DFT results

At the r2SCAN meta-GGA level, SnGe2STe2 [Cm] shows an atomic volume of 27 Å³/atom.